Q: What does LDA give for anatase TiO$_2$ co-doped with 1 Mg on Ti and 2 F on O sites per 8 formula units (most stable configuration found, fully relaxed cell) (remark: the same calculation in r2SCAN+rVV10 missed its lab check; these methods wrongly put other TiO2 phases below rutile)?
A: The energy difference ΔE relative to the rutile structure is 26.5 meV per formula unit.

Q: What does rev-vdW-DF2 give for Si2 adsorbed on Si-terminated C54-TiSi2(111) (remark: this method missed its lab check)?
A: The formation energy (reference species: SiH$_4$(g), H$_2$(g)) is -0.35 eV.

Task: estimate the PBEsol ΔSCF on r2SCAN+rVV10 geometries result for a C atom (in C2H4O2; bonded to 2 O and C, and to C of the surface) of reacted acetic acid (turned into C3H7O2 (with CH3 from the slab, on Si)) on (101) surface of α-cristobalite SiO$_2$ bearing 2.4 trimethylsiloxy and 2.4 OH groups per square nanometer (adsorption density 0.61 nm⁻²) (remark: its lab check passed, but had no case like this; one of several forms of this termination; other products may be lower).
Answer: binding energy E$_b$ of the carbon 1s level with respect to the vacuum level of the surface without adsorbates (calibrated to one measured line) 293.04 eV

Task: estimate the RPBE result for Ru_4 cluster on the clean TiC(100) surface (putative global minimum, unreacted with the surface) (remark: the same calculation in r2SCAN+rVV10 missed its lab check; a much lower form may have been missed; rests on an intact structure that is metastable against reacting with the surface).
Answer: dissociation energy for loss of one atom as an isolated adatom 2.33 eV

Q: What does LAK on r2SCAN geometries give for a Ga atom (bonded to 4 O; 3.12 Å from the defect) at an O vacancy holding two H (charge 0; as two H on metals; the missing O was bonded to 1 In, 1 Ga and 1 Zn; nearest metals Ga at 1.9 Å, Zn at 2.3 Å, In at 2.5 Å, Ga at 2.8 Å and Ga at 3.1 Å) in InGaZnO$_4$ in the amorphous state (remark: such values missed their lab check; a learned potential made the glass; includes a lasting rearrangement of the glass)?
A: The nuclear quadrupole coupling constant C_Q of ⁷¹Ga is 16.8 MHz.

Task: estimate the PBEsol result for an N vacancy in a stack of orthorhombic Hf0.5Zr0.5O2 between TiN(111) electrodes with 5.6 more O per nm² (located in the electrode at a distance of 1.1 Å from interface #1, CN = 6 (Ti), areal concentration 6.3×10¹³ cm⁻²) (remark: one site in one model; the oxide holds a little charge at the Fermi level; only its sign was checked against measurements).
Answer: ΔΦ$_e$, positive for increasing effective work function 0.01 eV

Task: estimate the r2SCAN+rVV10 result for single Co atom on suspended single-layer GaSe with one V_Se in the top face (remark: this method missed its lab check).
Answer: adsorption energy at the most stable site, relative to the isolated atom (positive = bound) 5.00 eV, energy at the top of the pass-through barrier, relative to the atom far from the sheet -2.24 eV, energy at the most stable site relative to bulk Co -0.10 eV, saddle-point energy for Co permeation through the sheet, relative to bulk Co 2.65 eV, lowest-energy-site energy with respect to an adatom on the pristine monolayer -3.14 eV and ΔE$_{TS}$ for passing through the sheet (ref. adatom on pristine sheet) -0.38 eV

Task: estimate the PBEsol result for the band of the Ge-Si stretch of SiH3 bonded to Ge (mixed with the motion of the slab's own bonds; one mode per cell) at the reacting site after the step Si2H6(g) → SiH3* + SiH3* (at the two atoms of one dimer (bare Si and bare Ge)) on (001) face of silicon (2×1 structure, rest of the surface covered with H) (2.4 nm² per periodic cell) (remark: the product may have lower forms).
Answer: mean bond length ⟨r⟩ of the stretching bonds 2.375 Å

Task: estimate the DD-r2SCAN + one-dimensional multiphonon theory with HSE06 coupling result for the Au$_{Hf}$ defect in baddeleyite-type HfO$_2$ (spin state with total moment 1 μB for defect charge -2 and 0 μB for defect charge -3) (remark: it has rearranged away from the named sites; the carrier changes its orbital on the way; one vibration describes it poorly; the host also self-traps holes; from an extrapolated curve; near or past the s-wave limit, so it only shows fast capture; depends on where the coupling is taken; such values missed their lab check badly, and real capture can be far faster).
Answer: direct MPE hole capture cross section at 300 K (initial charge -3) 1.2e-15 cm²

Task: estimate the r2SCAN result for InAs (space group F-43m) doped with 6.6×10²⁰ cm⁻³ Ge occupying 3.7% of the As sublattice (neutral dopant repeated periodically, cell clamped at the dopant-free r2SCAN+rVV10 lattice, SO coupling ignored) (remark: the same calculation in HSE06 missed its lab check).
Answer: calculated Δ(E$_C$ − E$_V$) on doping for the host-like band edges -0.061 eV

Q: What does r2SCAN+rVV10 give for SiPh(OMe)3 adsorbed on bare α-MoO3(010) (molecular adsorption, coverage 0.77 nm⁻²)?
A: The adsorption-induced deformation energy of the surface is 0.01 eV, the adsorbate distortion energy is 0.02 eV, the E$_{int}$ between the deformed adsorbate and surface is -0.59 eV and the non-local dispersion part of the adsorption energy is -0.46 eV.

Task: estimate the r2SCAN ΔSCF on r2SCAN+rVV10 geometries result for an O atom (in C2H5O3Zn; bonded to O and Zn) of the adsorbed product of the step O-ZnEt* + O3 → O-Zn(OOOEt)* (earlier: ZnEt2 binds at O-H and loses Et as C2H6) on hydroxylated wurtzite ZnO(0001) with a bridging OH density of 5.6 × 10¹⁴ cm⁻² (adsorption density 0.92 nm⁻²) (remark: its lab check passed, but had no case like this; the slab has an unscreened polarization field; the product may have lower forms).
Answer: screening component of the substrate-referenced oxygen 1s binding-energy shift 0.92 eV

Task: estimate the r2SCAN+rVV10 with PBEsol's Born charges and ε∞ result for anatase TiO$_2$:Ce (1 Ce_Ti per 8 f.u.) (stress-free, space group Cmm2, the ideal anatase cell's axes a ≤ b, single domain at 0 K and fixed strain) (remark: this method missed its lab check; a very soft mode makes the permittivity uncertain along one axis; functionals give different space groups; the cell is polar, so this may be a frozen ferroelectric's response).
Answer: static relative permittivity ε$_r$ (lowest principal value) 25.2, middle eigenvalue of the static dielectric tensor 111 and largest eigenvalue of the static dielectric tensor 228

Q: What does PBEsol ΔSCF on r2SCAN+rVV10 geometries give for a C atom (in CH2; bonded to 2 H, and to 2 Ir of the surface) of the adsorbed product of the step Me* → CH2* + H* (earlier: Me is adsorbed alone) on bare Ir(111) (coverage 0.98 per nm²) (remark: not checked against measurements; the product may have lower forms)?
A: The XPS chemical shift of C 1s vs. C bonded to 4 H in CH$_4$(g) (adsorbate-free surface work function added) is -1.98 eV.

Q: What does r2SCAN+rVV10 give for a polar Pca2_1 Hf$_{0.5}$Zr$_{0.5}$O$_2$(001) slab between the Ti faces of two TiN(111) electrodes shorted together (8 cation planes across the film, ordered alloy, misfit taken up by straining the rock-salt TiN, abrupt single-domain approximation, P measured from cubic fluorite, 1/6 O inserted per terminal cation at the top interface, upward polarization) (remark: not checked against measurements)?
A: The ratio of the out-of-plane polarization in the middle of the film to that of the bulk is 97 %.

Task: estimate the PBEsol on r2SCAN geometries result for an extra K atom in amorphous Al3O3N (charge +1, Fermi level at mid-gap, mean over cells' lowest sites) (remark: not checked against measurements; a learned potential made the glass; the glass settled further in some cells).
Answer: formation energy in the K-rich limit (bulk K reference) -0.23 eV and solution energy referenced to the isolated K atom -1.16 eV

Task: estimate the r2SCAN result for an O vacancy holding one H in amorphous In-Ga-Zn oxide (In:Ga:Zn = 3:1:1) (remark: a learned potential made the glass; not checked against measurements; the RPA puts such levels lower in energy; leaves out sites that trap nothing; some of its traps are shallow in r2SCAN, and may ionise in a larger cell).
Answer: σ[ε(+1/-1)], site-to-site 0.32 eV and σ of ε(+1/-1) over sites, after any downhill hop at each charge 0.29 eV

Task: estimate the CCSD(T)//PBE0-D3(BJ) result for the gas-phase reaction SbEtCl2 → SbCl2 + Et.
Answer: bond dissociation energy at 298 K (as an enthalpy) 239.8 kJ mol⁻¹

Q: What does r2SCAN on r2SCAN+rVV10 geometries give for a Si atom (bonded to C and 3 Cl) of intact adsorbed Si(nPr)Cl3 on Mo(110) (clean surface) (adsorption density 0.89 nm⁻²) (remark: at best metastable, as a reacted form is lower)?
A: The Bader effective charge of silicon in the ground state is 2.79 e, the Si Bader charge (core-hole state, incl. hole charge) is 1.78 e and the Bader electron gain ΔN of the adsorbate in response to core ionization (overestimates the transferred charge) is 0.81.

Q: What does r2SCAN+rVV10 give for Ca-substituted polar orthorhombic ZrO$_2$ with Ca on 9.38% of cation sites and 4.69% of the O sites vacant to compensate it (zero stress, single Zr$_{29}$Ca$_3$O$_{61}$ SQS, homogeneous polarization switching via Pbcm, O ions crossing the cation planes) (remark: the polar phase is strongly distorted; includes an atom's hop to another site)?
A: The saddle-point volume per cation site is 34.03 Å³ and the calculated bandgap (at the transition state) is 3.91 eV.

Task: estimate the ωB97M-V//ωB97X-D3(BJ) result for gas-phase elimination of atomic fluorine from ReOF$_5$⁺ yielding ReOF$_4$⁺ (remark: not checked against measurements).
Answer: dissociation energy D_0 0.34 eV

Task: estimate the r2SCAN + T-matrix and Boltzmann transport result for the Al$_{i}$ defect in GaN (gallium nitride) (direction-averaged, q = +3, n$_{def}$ = 1e20 cm⁻³, carrier-phonon scattering not included) (remark: this method missed its lab check on dopants that give free carriers; the defect's scattering is probably a little low).
Answer: lattice thermal conductivity reduction at 300 K 68 % and increase in inverse thermal conductivity at 300 K 8.9 m K/kW

Q: What does r2SCAN-D4//ωB97X-D3(BJ) give for the process e⁻ + Ge(SiH$_3$)$_3$ → Ge(SiH$_3$)$_2$ + SiH$_3$⁻ (dissociative attachment, gas phase) (remark: not checked against measurements)?
A: The thermochemical threshold E$_{th}$(0 K) is 1.16 eV.

Q: What does HSE06 on r2SCAN geometries give for an O atom (bonded to 3 Ga; 3.48 Å from the defect) at interstitial H (charge -1; as a hydroxyl; nearest metals Ga at 2.3 Å, Ga at 2.4 Å, In at 2.6 Å, Ga at 2.8 Å and Ga at 3.0 Å) in amorphous In-Ga oxide (In:Ga = 1:5) (remark: such values missed their lab check; a learned potential made the glass; metals trap two of the electrons, and in HSE06 such forms are almost never as stable as charge +1)?
A: The ¹⁷O quadrupolar coupling constant C_Q is 6.44 MHz.